| Crystal | Space group | Case | observed | Theory | Remark | Result |
|---|---|---|---|---|---|---|
| HfSnO4 | Cmmm, no. 65 | (010) slab, d_slab = 13.7 Å | - | PBEsol | - | average nearest-neighbor distance ⟨dNN⟩ 2.021 angstrom; film thickness measured between the outermost atomic centers 13.16 angstrom; shortest interatomic distance 1.968 angstrom |
| stage-1 LiC6 | - | (10-10) slab, d_slab = 11.2 Å | - | PBE+D3 | doubtful: it includes the strain energy of another functional's geometry | surface energy 4.06 J m⁻² |
| fluorite-type cobalt disilicide | Fm-3m, no. 225 | Va_Si^{×} center, 24 atoms/cell | - | PBE | - | density of electronic states g(E) within roughly 0.4 eV on either side of the Fermi level 0.438 states/eV per atom |
| CuPt-type Ga2AsSb | - | (11-20) slab, d_slab = 6.3 Å | - | PBE | doubtful: it includes the strain energy of another functional's geometry | surface energy 0.46 J m⁻² |
| PtS-type platinum(II) oxide | - | (101) slab, d_slab = 5.3 Å | PtO (phase not stated): band gap = 1.3 eV (anodic passive film on the metal) | HSE06 | - | calculated Eg 0.00 eV |
| Co4GeSi3 | R3, no. 146 | - | - | PBE | - | lattice parameter along the a axis 6.336 angstrom; lattice parameter c 7.818 angstrom |
| In2GaAlSb4 | Pmm2, no. 25 | Hg_Ga center, 1 in every 4 substituted | - | PBE | - | calculated E_gap (HOMO-LUMO) 0.000 eV |
| yavapaiite-type BaGeP2O8 | C2/m, no. 12 | F_O center (4-fold site), 1 in every 24 substituted | - | PBEsol | doubtful | substitutional energy 2.00 eV |
| bismuth oxysulfide | I4/mmm, no. 139 | (100) slab, d_slab = 7.6 Å | - | PBE+D3 | - | electron affinity 3.54 eV |
| Ni2ZnGa | - | thin (110)-oriented layer, roughly 8 Å in thickness, outermost Ga sites occupied by Si | - | LDA | - | density of electronic states g(E) within roughly 0.2 eV on either side of the Fermi level 0.578 states/eV per atom |
| niobium monoxide | Pm-3m, no. 221 | Bi_Nb center, 1 in every 12 substituted | - | r2SCAN | - | substitutional energy 4.84 eV |
| GaAl4As4P | I-4, no. 82 | - | - | PBE | doubtful: it includes the strain energy of another functional's geometry | formation enthalpy -0.48 eV/atom |